Relaxed structures from a DFT study of these cases:
- a Ge dangling bond (backed by two Ge and one O) with Sb in place of the Ge near the interface of HfO2 on Ge(001)
- a Ge dangling bond (backed by two Ge and one O) near the interface of HfO2 on Ge(001)

They can include metastable forms and reference structures, such as a clean host or a free molecule. Learned potentials proposed many of the starting structures, and made any amorphous part.

A periodic cell (Ge87H3Hf37O86Sb, charge -1, net moment 1 μB), relaxed in r2SCAN:
214
Lattice="11.3521 0 0 0 11.3521 0 -0.0988 -0.4446 27.7928" pbc="T T T"
Sb 0.087 8.325 0.091
Ge 0.408 2.445 0.492
Ge 5.849 8.002 0.54
Ge 8.525 0.333 0.57
Ge 8.149 5.555 0.583
Ge 2.638 -0.012 0.67
Ge 5.092 3.253 0.698
Ge 3.29 5.029 0.675
Ge 9.872 6.998 1.741
Ge 7.094 9.897 1.672
Ge 4.193 1.361 1.945
Ge 10.041 1.46 2.036
Ge 1.469 4.094 1.976
Ge 4.189 6.924 1.969
Ge 1.253 9.793 1.956
Ge 6.93 4.102 2.061
Ge 11.269 5.558 3.22
Ge 8.493 8.47 3.197
Ge 5.661 11.221 3.222
Ge 2.78 8.434 3.308
Ge 8.508 2.788 3.396
Ge 11.318 11.258 3.428
Ge 2.793 2.68 3.462
Ge 5.639 5.619 3.468
Ge 7.081 1.267 4.698
Ge 1.364 6.962 4.673
Ge 7.105 7.087 4.746
Ge 4.245 9.845 4.717
Ge 9.87 9.815 4.748
Ge 4.222 4.141 4.812
Ge 9.916 4.222 4.79
Ge 1.388 1.296 4.866
Ge 5.686 2.709 6.144
Ge 2.78 5.578 6.144
Ge 11.324 8.385 6.117
Ge 11.319 2.765 6.21
Ge 8.504 5.66 6.182
Ge 5.664 8.457 6.171
Ge 2.854 11.237 6.206
Ge 8.474 11.242 6.158
Ge 7.086 4.169 7.547
Ge 4.212 7 7.541
Ge 4.287 1.324 7.608
Ge 9.886 1.318 7.58
Ge 1.407 4.191 7.612
Ge 9.937 7.03 7.623
Ge 1.395 9.793 7.551
Ge 7.09 9.854 7.61
Ge 5.637 5.578 8.949
Ge -0.022 -0.124 8.952
Ge 5.701 -0.088 9.033
Ge 2.857 2.768 8.995
Ge 8.511 2.783 8.988
Ge -0.005 5.601 9.034
Ge 2.795 8.385 8.981
Ge 8.539 8.473 9.034
Ge 1.403 1.309 10.319
Ge 7.08 7.003 10.331
Ge 7.134 1.36 10.425
Ge 4.249 4.201 10.448
Ge 9.959 4.155 10.433
Ge 4.236 9.801 10.35
Ge 1.381 7.03 10.48
Ge 9.973 9.875 10.502
Ge 2.809 -0.114 11.698
Ge 5.646 8.377 11.749
Ge 0.043 2.676 11.809
Ge 5.694 2.752 11.822
Ge 8.527 5.652 11.754
Ge 8.618 0.033 11.892
Ge 2.757 5.571 11.878
Ge 0.026 8.465 11.988
Ge 4.155 1.325 13.099
Ge 7.07 9.92 13.051
Ge 7.27 4.09 13.155
Ge 4.213 6.981 13.231
Ge 1.34 4.132 13.289
Ge 9.912 6.99 13.34
Ge 1.511 9.961 13.341
Ge 10.086 1.356 13.452
Ge 5.894 5.649 14.329
Ge 5.541 -0.144 14.408
Ge 10.833 5.085 14.528
Ge 8.211 8.368 14.51
Ge 2.704 2.565 14.61
Ge 9.125 3.3 14.602
Ge 3.227 8.761 14.597
O 6.8 7.217 14.717
Ge 0.379 0.152 14.948
O 4.458 10.002 15.232
H 6.322 0.59 15.51
O 1.613 1.397 15.577
O 3.917 3.078 15.712
H 11.282 5.321 15.957
O 5.89 5.256 16.06
O 3.099 5.612 16.166
O 2.691 8.422 16.203
O 8.046 8.814 16.223
O 8.728 3.043 16.303
O 11.043 10.768 16.369
O 8.529 5.943 16.696
Hf 6.691 7.137 16.88
O 0.192 7.77 16.897
Hf 4.148 4.363 17.323
Hf 1.997 6.781 17.343
O 5.009 7.98 17.294
O 4.371 0.672 17.415
O 5.9 3.026 17.448
O 2.238 10.61 17.399
O 8.254 0.531 17.532
Hf 7.6 4.207 17.536
Hf 4.195 9.789 17.507
O 2.369 3.234 17.84
O 6.203 10.35 17.765
Hf 2.464 1.193 17.872
O 0.382 5.582 17.93
Hf 0.528 9.547 17.89
Hf 6.293 1.122 17.995
Hf 9.972 6.785 18.107
Hf 8.259 9.889 18.107
O 6.037 5.594 18.405
O 9.972 8.831 18.403
O 0.474 1.247 18.627
O 7.727 7.748 18.551
Hf 9.738 1.554 18.655
O 3.019 5.571 18.72
O 2.037 8.236 18.803
O 10.491 3.511 18.93
O 8.015 2.703 19.018
O 8.53 5.254 19.034
Hf 1.039 4.083 19.123
O 9.756 -0.301 19.403
O 4.074 9.859 19.558
O 4.297 3.626 19.829
O 0.906 10.222 19.827
O 5.772 0.859 19.888
O 2.856 1.043 19.854
Hf 6.94 6.473 19.957
O 10.377 6.682 20.049
O 7.563 10.082 20.029
Hf 9.151 3.948 20.521
O 5.968 8.115 20.573
Hf 0.837 0.777 20.699
Hf 3.494 5.355 20.711
Hf 2.445 9.063 20.681
O 10.007 1.848 20.808
O 1.217 2.795 20.784
O 1.408 5.31 20.766
Hf 5.689 10.2 20.766
Hf 4.439 2.013 20.917
Hf 9.182 10.3 21.2
O 3.361 7.281 21.264
O 7.951 5.441 21.375
O 5.436 5.731 21.441
O 10.557 4.519 21.824
Hf 10.884 6.705 21.936
O 9.343 8.453 21.948
O 0.849 8.336 22.032
O 1.943 10.848 22.033
O 4.082 9.492 22.085
O 10.801 -0.193 22.19
O 8.118 3.075 22.162
O 5.363 0.285 22.32
O 8.191 0.186 22.411
O 3.124 4.348 22.448
Hf 5.09 7.681 22.395
O 3.211 1.731 22.505
O 5.383 3.121 22.477
Hf 1.088 3.959 22.485
Hf 6.756 4.534 22.742
O 6.68 9.251 22.73
Hf 9.536 1.812 22.885
O 0.218 2.167 23.292
Hf 3.559 -0.131 23.357
O 0.856 5.825 23.413
O 6.712 6.674 23.41
Hf 0.591 9.842 23.364
O 9.537 6.412 23.489
Hf 8.284 8.099 23.736
Hf 6.693 -0.196 23.919
Hf 3.89 3.156 23.96
O 4.562 7.484 24.348
O 2.351 9.829 24.344
O 10.308 9.028 24.361
O 9.434 3.296 24.51
O 1.879 3.677 24.549
O 8.86 0.894 24.72
O 6.347 1.685 24.743
O 7.268 4.497 24.738
O 4.927 10.405 24.691
O 4.782 4.739 24.814
O 0.16 -0.026 24.915
O 3.024 1.356 24.92
O 7.879 9.784 24.943
Hf 1.063 1.791 25.149
Hf 9.304 5.289 25.147
Hf 5.992 6.278 25.349
Hf 1.502 5.694 25.367
O 8.051 6.929 25.522
Hf 9.685 10.566 25.485
Hf 3.63 8.852 25.613
Hf 7.897 2.491 25.686
O 2.171 7.489 25.761
O 11.032 5.665 26.057
O -0.082 2.503 26.65
O 5.182 7.795 26.68
O 8.547 4.196 26.944
O 2.581 4.857 26.876
H 5.425 2.486 27.047
O 7.882 1.174 27.268
O 3.343 9.917 27.278
O 9.615 10.303 27.412
O 1.488 0.771 27.625
O 6.647 6.072 27.672

A periodic cell (Ge87H3Hf37O86Sb), relaxed in r2SCAN:
214
Lattice="11.3521 0 0 0 11.3521 0 -0.0988 -0.4446 27.7928" pbc="T T T"
Ge 0.435 2.476 0.496
Ge 8.203 5.541 0.539
Ge 5.893 7.972 0.499
Ge 2.701 0.029 0.629
Ge 8.717 0.076 0.616
Ge 5.15 3.233 0.669
Ge 3.351 5.019 0.684
Ge 9.878 7.041 1.681
Ge 7.104 9.828 1.698
Ge 4.235 1.375 1.947
Ge 1.3 9.822 1.898
Ge 10.11 1.421 2.027
Ge 1.517 4.097 1.98
Ge 6.975 4.103 2.036
Ge 4.256 6.904 1.966
Ge 11.318 5.602 3.17
Ge 8.518 8.44 3.222
Ge 5.692 11.223 3.212
Ge 2.802 8.415 3.258
Ge 8.533 2.754 3.356
Ge 0.022 11.232 3.438
Ge 2.825 2.674 3.471
Ge 5.684 5.596 3.472
Ge 7.11 1.259 4.697
Ge 9.942 4.225 4.725
Ge 1.389 6.973 4.667
Ge 4.256 9.836 4.685
Ge 4.251 4.138 4.817
Ge 7.128 7.063 4.761
Ge 9.898 9.806 4.75
Ge 1.423 1.286 4.872
Ge 5.706 2.695 6.146
Ge 2.801 5.579 6.14
Ge -0.01 8.379 6.124
Ge -0.019 2.768 6.182
Ge 8.53 5.629 6.17
Ge 5.668 8.445 6.157
Ge 2.875 11.218 6.205
Ge 8.496 11.233 6.16
Ge 7.104 4.155 7.55
Ge 4.299 1.309 7.606
Ge 9.901 1.324 7.577
Ge 1.421 4.181 7.598
Ge 4.22 7.003 7.552
Ge 9.948 7.01 7.615
Ge 1.407 9.787 7.561
Ge 7.092 9.843 7.599
Ge 5.643 5.565 8.948
Ge -0.014 -0.126 8.958
Ge 5.698 -0.106 9.032
Ge 2.861 2.751 8.991
Ge 8.515 2.77 9
Ge 0.005 5.583 9.022
Ge 2.799 8.384 9.004
Ge 8.534 8.452 9.022
Ge 1.41 1.302 10.337
Ge 7.072 6.992 10.338
Ge 7.117 1.343 10.422
Ge 4.247 4.189 10.45
Ge 9.97 4.151 10.434
Ge 4.23 9.811 10.381
Ge 1.37 7.011 10.479
Ge 9.957 9.863 10.492
Ge 2.805 -0.102 11.754
Ge 0.036 2.663 11.82
Ge 5.69 2.742 11.833
Ge 8.535 5.646 11.754
Ge 5.63 8.361 11.761
Ge 8.581 0.01 11.885
Ge 2.746 5.553 11.88
Ge 0.003 8.443 11.978
Ge 7.29 4.072 13.149
Ge 7.052 9.891 13.068
Ge 4.163 1.346 13.172
Ge 4.193 6.959 13.241
Ge 1.326 4.126 13.308
Ge 1.484 9.911 13.34
Ge 10.046 1.331 13.424
Ge 9.896 6.979 13.359
Ge 5.895 5.621 14.305
Ge 5.508 -0.198 14.438
Ge 8.186 8.345 14.544
Ge 9.128 3.274 14.628
Ge 10.821 5.079 14.553
Ge 3.182 8.719 14.633
Ge 2.624 2.531 14.68
O 6.756 7.208 14.703
Ge 0.265 0.069 14.904
O 4.382 9.984 15.239
O 1.478 1.331 15.526
H 6.32 0.461 15.569
O 5.835 5.185 16.022
H 11.271 5.335 15.979
O 3.524 2.845 16.126
O 2.567 8.458 16.232
O 8.724 2.996 16.341
O 7.976 8.801 16.251
O 10.871 10.788 16.334
O 2.982 5.634 16.363
O 8.445 5.923 16.672
Hf 6.551 7.105 16.856
O -0.013 7.911 17.021
O 4.927 8.049 17.201
O 4.294 0.529 17.326
Hf 1.807 6.903 17.434
O 8.049 0.496 17.482
O 5.762 3.017 17.503
Hf 7.475 4.171 17.472
O 2.052 10.645 17.542
Hf 3.96 4.4 17.551
Hf 3.988 9.797 17.565
Hf 2.396 1.311 17.707
Hf 6.171 1.089 17.95
O 0.232 5.648 17.929
Hf 0.219 9.711 18.041
O 2.173 3.332 18.108
Hf 8.142 9.818 18.147
Hf 9.801 6.718 18.192
O 6.076 10.267 18.187
O 5.808 5.613 18.367
Hf 9.702 1.56 18.491
O 7.574 7.703 18.523
O 0.47 1.211 18.567
O 9.828 8.621 18.835
O 9.828 10.904 18.836
O 2.777 5.677 18.899
O 1.843 8.331 18.901
O 8.014 2.712 18.986
O 10.436 3.481 18.97
O 8.294 5.252 18.97
Hf 0.881 4.274 19.297
O 3.927 9.888 19.582
O 2.857 1.126 19.746
O 5.729 0.965 19.852
O 4.224 3.763 19.86
Hf 6.751 6.439 19.931
O 0.553 10.219 20.067
O 7.726 10.175 20.122
O 10.208 6.142 20.182
Hf 9.043 4.029 20.467
O 5.929 8.159 20.508
Hf 0.972 0.866 20.648
O 10.058 1.381 20.596
Hf 5.725 10.237 20.579
O 1.239 2.882 20.831
Hf 2.395 9.106 20.759
Hf 4.408 2.086 20.884
Hf 3.386 5.438 20.853
Hf 9.558 10.411 20.948
O 1.227 5.455 21.023
O 7.826 5.443 21.338
O 3.324 7.363 21.337
O 5.347 5.788 21.484
O 10.443 3.923 21.914
Hf 10.968 6.756 21.936
O 9.527 8.594 21.903
O 4.152 9.554 22.047
O 1.998 10.854 21.992
O 8.048 3.026 22.063
O 0.882 8.333 22.149
O 5.412 0.331 22.212
O 8.348 0.155 22.331
O 10.883 -0.11 22.367
Hf 5.146 7.772 22.409
O 3.208 1.76 22.477
O 5.333 3.157 22.472
O 3.036 4.403 22.541
Hf 1.011 3.902 22.634
Hf 9.669 1.862 22.724
O 6.729 9.237 22.703
Hf 6.754 4.51 22.767
Hf 3.635 -0.115 23.297
O 0.344 2.073 23.405
O 9.529 6.457 23.357
O 6.763 6.717 23.384
O 0.624 5.729 23.543
Hf 0.584 9.901 23.455
Hf 8.369 8.225 23.633
Hf 6.803 -0.145 23.715
Hf 3.873 3.202 23.97
O 4.585 7.492 24.337
O 2.417 9.888 24.322
O 9.566 3.437 24.438
O 10.308 9.091 24.442
O 9.193 1.024 24.577
O 4.995 10.433 24.615
O 6.64 1.677 24.709
O 1.89 3.704 24.67
O 7.395 4.548 24.731
O 4.903 4.737 24.762
O 3.118 1.402 24.92
O 7.94 9.906 24.871
O 0.254 -0.099 25.122
Hf 9.392 5.402 25.069
Hf 1.146 1.74 25.244
Hf 6.085 6.321 25.299
Hf 1.48 5.743 25.444
O 8.136 7.014 25.47
Hf 8.186 2.511 25.595
Hf 3.695 8.905 25.563
Hf 9.668 10.695 25.554
O 2.184 7.543 25.731
O 11.026 5.805 26.19
O 11.244 2.511 26.667
O 5.243 7.82 26.652
O 8.641 4.147 26.943
O 2.597 4.966 26.933
O 8.45 0.669 26.962
H 5.522 2.405 27.045
O 3.41 9.956 27.249
O 9.806 9.851 27.51
O 1.569 0.853 27.6
O 6.714 6.067 27.616
Sb 11.101 8.205 27.718

A periodic cell (Ge87H3Hf37O86Sb), relaxed in r2SCAN:
214
Lattice="11.3521 0 0 0 11.3521 0 -0.0988 -0.4446 27.7928" pbc="T T T"
Ge 0.429 2.441 0.484
Ge 5.847 7.957 0.522
Ge 8.691 0.066 0.642
Ge 3.321 4.992 0.646
Ge 8.146 5.521 0.562
Ge 2.673 0.001 0.658
Ge 5.132 3.218 0.677
Ge 9.85 7.021 1.681
Ge 7.082 9.809 1.703
Ge 4.215 1.36 1.949
Ge 1.281 9.804 1.928
Ge 10.093 1.423 2.029
Ge 1.501 4.075 1.966
Ge 4.207 6.877 1.961
Ge 6.941 4.082 2.066
Ge 11.301 5.58 3.162
Ge 8.499 8.426 3.225
Ge 5.674 11.211 3.214
Ge 2.778 8.39 3.275
Ge 8.516 2.742 3.369
Ge -0.002 11.23 3.446
Ge 2.811 2.667 3.468
Ge 5.648 5.589 3.478
Ge 7.092 1.245 4.7
Ge 9.93 4.216 4.728
Ge 1.366 6.95 4.671
Ge 4.242 9.824 4.686
Ge 4.229 4.124 4.824
Ge 7.107 7.052 4.76
Ge 9.88 9.794 4.751
Ge 1.413 1.281 4.872
Ge 5.696 2.689 6.147
Ge 2.784 5.567 6.144
Ge -0.021 8.37 6.122
Ge 11.327 2.765 6.183
Ge 8.521 5.627 6.169
Ge 5.66 8.441 6.159
Ge 2.871 11.214 6.204
Ge 8.483 11.224 6.16
Ge 7.097 4.151 7.545
Ge 4.213 6.992 7.541
Ge 4.297 1.305 7.61
Ge 9.894 1.318 7.567
Ge 1.41 4.178 7.608
Ge 9.942 7.007 7.617
Ge 1.402 9.781 7.551
Ge 7.087 9.839 7.605
Ge -0.016 -0.127 8.943
Ge 5.643 5.567 8.942
Ge 5.706 -0.102 9.039
Ge 2.861 2.753 8.991
Ge 8.516 2.77 8.988
Ge -0.001 5.587 9.034
Ge 2.798 8.377 8.986
Ge 8.539 8.455 9.025
Ge 1.404 1.301 10.321
Ge 7.078 6.992 10.331
Ge 7.137 1.351 10.428
Ge 9.96 4.145 10.434
Ge 4.254 4.192 10.444
Ge 4.234 9.795 10.358
Ge 1.38 7.022 10.481
Ge 9.973 9.869 10.491
Ge 2.806 -0.117 11.709
Ge 0.043 2.67 11.809
Ge 5.697 2.746 11.826
Ge 8.527 5.641 11.755
Ge 5.644 8.369 11.75
Ge 8.62 0.025 11.892
Ge 2.759 5.563 11.874
Ge 0.023 8.462 11.986
Ge 7.068 9.915 13.049
Ge 4.154 1.325 13.107
Ge 7.272 4.085 13.165
Ge 4.207 6.976 13.231
Ge 1.338 4.128 13.285
Ge 9.906 6.986 13.336
Ge 1.5 9.958 13.352
Ge 10.084 1.354 13.454
Ge 5.89 5.649 14.328
Ge 5.541 -0.148 14.41
Ge 10.837 5.089 14.528
Ge 8.204 8.362 14.508
Ge 2.699 2.57 14.616
Ge 9.133 3.3 14.617
Ge 3.225 8.762 14.6
O 6.783 7.225 14.714
Ge 0.365 0.157 14.965
O 4.455 10.002 15.234
H 6.328 0.581 15.51
O 1.606 1.403 15.585
O 3.895 3.103 15.726
H 11.289 5.338 15.955
O 5.878 5.26 16.06
O 3.083 5.648 16.196
O 2.682 8.448 16.208
O 8.041 8.817 16.219
O 8.754 3.045 16.328
O 11.006 10.815 16.399
O 8.509 5.954 16.687
Hf 6.661 7.148 16.878
O 0.166 7.828 16.921
Hf 4.126 4.393 17.336
O 4.982 7.988 17.306
O 4.347 0.673 17.4
Hf 1.971 6.83 17.362
O 2.204 10.623 17.427
O 8.211 0.552 17.502
O 5.882 3.038 17.457
Hf 7.581 4.218 17.524
Hf 4.162 9.798 17.513
O 6.176 10.351 17.776
Hf 2.446 1.215 17.868
O 2.354 3.258 17.857
O 0.361 5.625 17.924
Hf 0.476 9.596 17.937
Hf 6.262 1.128 17.983
Hf 9.941 6.802 18.108
Hf 8.232 9.908 18.087
O 6 5.605 18.405
O 7.697 7.753 18.543
O 9.935 8.831 18.463
O 0.473 1.255 18.634
Hf 9.732 1.586 18.592
O 2.969 5.587 18.749
O 2.004 8.27 18.832
O 10.498 3.544 18.916
O 8.025 2.725 19.014
O 8.494 5.272 19.02
Hf 1.039 4.144 19.13
O 9.73 -0.276 19.328
O 4.053 9.877 19.57
O 5.759 0.876 19.883
O 2.85 1.067 19.859
O 4.286 3.659 19.862
O 0.866 10.247 19.876
Hf 6.911 6.487 19.953
O 7.554 10.074 20.017
O 10.338 6.65 20.058
Hf 9.149 3.982 20.494
O 5.952 8.132 20.581
Hf 0.848 0.827 20.706
Hf 3.474 5.388 20.736
Hf 2.427 9.093 20.708
O 10.032 1.853 20.755
O 1.231 2.851 20.778
O 1.373 5.373 20.808
Hf 5.681 10.219 20.755
Hf 4.435 2.032 20.922
Hf 9.201 10.306 21.141
O 3.35 7.312 21.285
O 7.937 5.458 21.367
O 5.42 5.75 21.463
O 10.537 4.512 21.85
Hf 10.894 6.715 21.928
O 9.355 8.485 21.965
O 8.114 3.082 22.131
O 0.827 8.364 22.073
O 4.077 9.516 22.097
O 1.92 10.873 22.061
O 10.777 -0.159 22.196
O 8.165 0.181 22.322
O 5.352 0.307 22.318
Hf 5.091 7.702 22.41
O 3.204 1.754 22.509
O 5.376 3.131 22.51
Hf 1.067 3.983 22.498
O 3.105 4.389 22.476
Hf 6.763 4.539 22.738
Hf 9.558 1.805 22.788
O 6.677 9.249 22.757
O 0.241 2.149 23.259
Hf 3.546 -0.117 23.359
O 0.831 5.844 23.449
O 6.717 6.685 23.433
Hf 0.542 9.88 23.395
O 9.547 6.447 23.493
Hf 8.298 8.145 23.749
Hf 6.699 -0.183 23.886
Hf 3.861 3.188 23.962
O 4.531 7.471 24.356
O 10.247 9.108 24.423
O 2.321 9.85 24.367
O 9.488 3.317 24.483
O 8.901 0.905 24.56
O 1.846 3.701 24.564
O 7.314 4.485 24.733
O 4.92 10.421 24.682
O 6.432 1.665 24.815
O 4.801 4.73 24.844
O 3.007 1.382 24.924
O 0.112 -0.009 24.983
O 7.863 9.824 24.972
Hf 1.048 1.809 25.134
Hf 9.319 5.324 25.13
Hf 5.995 6.275 25.346
Hf 1.476 5.727 25.391
O 8.073 6.937 25.544
Hf 8.03 2.478 25.63
Hf 3.621 8.862 25.605
Hf 9.615 10.668 25.571
O 2.143 7.516 25.839
O 11.016 5.708 26.113
O -0.096 2.502 26.654
O 5.192 7.794 26.672
O 2.572 4.866 26.877
O 8.399 0.663 26.989
O 8.561 4.104 26.962
H 5.531 2.386 27.06
O 3.391 9.925 27.284
O 9.793 9.854 27.52
O 1.495 0.76 27.618
O 6.64 6.027 27.644
Sb 11.09 8.202 27.746

A periodic cell (Ge87H3Hf37O86Sb), relaxed in HSE06:
214
Lattice="11.3521 0 0 0 11.3521 0 -0.0988 -0.4446 27.7928" pbc="T T T"
Sb 11.197 8.629 0
Ge 0.418 2.423 0.497
Ge 5.845 7.955 0.526
Ge 3.303 4.996 0.644
Ge 8.143 5.526 0.576
Ge 2.67 -0.01 0.669
Ge 8.713 0.032 0.654
Ge 5.112 3.221 0.68
Ge 9.841 7.016 1.706
Ge 7.081 9.802 1.713
Ge 4.21 1.355 1.955
Ge 10.091 1.409 2.048
Ge 1.49 4.069 1.967
Ge 4.206 6.871 1.966
Ge 1.283 9.801 1.953
Ge 6.932 4.078 2.067
Ge 11.297 5.575 3.169
Ge 8.491 8.422 3.24
Ge 5.675 11.211 3.216
Ge 2.78 8.381 3.284
Ge 8.509 2.738 3.369
Ge 2.804 2.663 3.469
Ge 5.644 5.583 3.482
Ge 0.001 11.226 3.467
Ge 7.09 1.243 4.703
Ge 9.925 4.212 4.729
Ge 1.364 6.944 4.675
Ge 4.243 9.821 4.686
Ge 4.224 4.118 4.824
Ge 7.101 7.047 4.768
Ge 9.877 9.79 4.759
Ge 1.413 1.281 4.884
Ge 5.693 2.686 6.146
Ge 2.781 5.562 6.144
Ge -0.022 8.365 6.124
Ge 11.323 2.765 6.186
Ge 8.519 5.622 6.171
Ge 5.657 8.44 6.162
Ge 2.874 11.212 6.206
Ge 8.482 11.225 6.161
Ge 7.093 4.148 7.543
Ge 4.209 6.99 7.538
Ge 1.402 9.778 7.548
Ge 4.297 1.304 7.612
Ge 9.891 1.318 7.567
Ge 1.406 4.177 7.607
Ge 9.94 7.005 7.618
Ge 7.086 9.839 7.602
Ge -0.018 -0.128 8.936
Ge 5.641 5.566 8.935
Ge 5.708 -0.103 9.037
Ge 2.858 2.753 8.986
Ge 8.515 2.77 8.986
Ge 0 5.588 9.034
Ge 2.797 8.374 8.983
Ge 8.538 8.458 9.02
Ge 1.402 1.3 10.312
Ge 7.075 6.995 10.32
Ge 4.237 9.791 10.35
Ge 7.139 1.349 10.424
Ge 9.958 4.148 10.429
Ge 4.249 4.194 10.435
Ge 1.38 7.022 10.479
Ge 9.973 9.869 10.485
Ge 2.808 -0.12 11.692
Ge 8.528 5.654 11.741
Ge 5.644 8.366 11.745
Ge 0.039 2.669 11.798
Ge 5.692 2.748 11.809
Ge 8.623 0.026 11.887
Ge 2.76 5.565 11.871
Ge 0.023 8.464 11.979
Ge 7.068 9.913 13.039
Ge 4.153 1.326 13.089
Ge 7.263 4.096 13.133
Ge 4.209 6.979 13.231
Ge 1.335 4.126 13.272
Ge 9.902 6.996 13.33
Ge 1.505 9.959 13.333
Ge 10.083 1.357 13.445
Ge 5.899 5.657 14.327
Ge 5.533 -0.152 14.393
Ge 10.825 5.084 14.507
Ge 8.201 8.369 14.511
Ge 2.693 2.563 14.596
Ge 9.107 3.307 14.581
Ge 3.219 8.761 14.599
O 6.797 7.22 14.71
Ge 0.379 0.157 14.937
O 4.445 10.005 15.213
H 6.325 0.574 15.492
O 1.609 1.399 15.552
O 3.885 3.103 15.7
H 11.276 5.327 15.936
O 5.885 5.266 16.052
O 3.081 5.639 16.174
O 2.68 8.437 16.203
O 8.033 8.826 16.214
O 8.683 3.07 16.271
O 11.047 10.783 16.358
O 8.515 5.969 16.698
Hf 6.679 7.155 16.876
O 0.183 7.791 16.905
Hf 4.121 4.38 17.304
O 5.004 8.01 17.28
O 4.356 0.684 17.407
Hf 1.976 6.806 17.352
O 2.227 10.622 17.408
O 8.229 0.552 17.536
O 5.876 3.048 17.46
Hf 7.576 4.229 17.524
Hf 4.184 9.811 17.497
O 2.36 3.243 17.848
O 6.186 10.374 17.785
Hf 2.451 1.204 17.875
O 0.363 5.604 17.931
Hf 0.51 9.569 17.898
Hf 6.272 1.142 17.996
Hf 9.957 6.806 18.103
Hf 8.238 9.907 18.112
O 6.023 5.623 18.398
O 9.953 8.848 18.389
O 0.466 1.256 18.63
Hf 9.728 1.572 18.646
O 7.703 7.772 18.551
O 2.99 5.57 18.727
O 2.004 8.248 18.819
O 10.48 3.532 18.919
O 8.012 2.732 19.006
O 8.503 5.282 19.025
Hf 1.03 4.11 19.121
O 9.728 -0.289 19.389
O 4.051 9.864 19.552
O 0.896 10.244 19.836
O 5.751 0.879 19.889
O 2.846 1.065 19.861
O 4.285 3.652 19.881
Hf 6.92 6.495 19.954
O 7.547 10.093 20.04
O 10.345 6.706 20.054
Hf 9.129 3.982 20.496
O 5.961 8.137 20.596
Hf 0.851 0.8 20.696
Hf 3.475 5.383 20.718
Hf 2.425 9.079 20.689
Hf 5.659 10.218 20.744
O 9.996 1.861 20.769
O 1.199 2.827 20.781
O 1.387 5.337 20.776
Hf 4.433 2.031 20.938
Hf 9.166 10.335 21.198
O 3.351 7.305 21.282
O 7.924 5.459 21.369
O 5.418 5.753 21.46
O 10.529 4.54 21.824
Hf 10.865 6.738 21.932
O 9.354 8.507 21.986
O 1.92 10.86 22.048
O 8.105 3.103 22.141
O 0.825 8.363 22.056
O 4.08 9.515 22.08
O 10.788 -0.158 22.189
O 5.338 0.301 22.321
O 8.172 0.216 22.407
Hf 5.085 7.697 22.407
O 3.192 1.751 22.508
O 5.367 3.126 22.532
Hf 1.051 3.995 22.48
O 3.087 4.389 22.463
Hf 9.55 1.838 22.808
Hf 6.752 4.547 22.754
O 6.685 9.255 22.777
O 0.227 2.168 23.27
Hf 3.531 -0.12 23.353
O 0.814 5.85 23.436
O 6.709 6.695 23.43
Hf 0.548 9.872 23.385
O 9.53 6.469 23.502
Hf 8.293 8.161 23.768
Hf 6.662 -0.209 23.903
Hf 3.829 3.21 23.95
O 2.335 9.824 24.338
O 4.539 7.486 24.36
O 10.261 9.111 24.426
O 9.479 3.373 24.479
O 9.092 0.96 24.629
O 1.827 3.713 24.558
O 7.306 4.525 24.748
O 4.898 10.432 24.691
O 4.796 4.737 24.82
O 2.993 1.397 24.914
O 6.555 1.624 24.851
O 0.183 -0.046 24.992
O 7.896 9.871 24.974
Hf 1.033 1.81 25.125
Hf 9.294 5.35 25.138
Hf 5.992 6.278 25.341
Hf 1.456 5.73 25.385
O 8.052 6.974 25.546
Hf 3.605 8.85 25.611
Hf 9.666 10.663 25.589
Hf 8.12 2.45 25.678
O 2.135 7.512 25.828
O 11.002 5.721 26.108
O 11.233 2.455 26.665
O 5.181 7.786 26.685
O 2.551 4.878 26.881
O 8.434 0.639 27.016
O 8.573 4.121 26.978
H 5.505 2.383 27.065
O 3.368 9.921 27.283
O 9.815 9.827 27.541
O 1.489 0.75 27.661
O 6.654 6.042 27.662
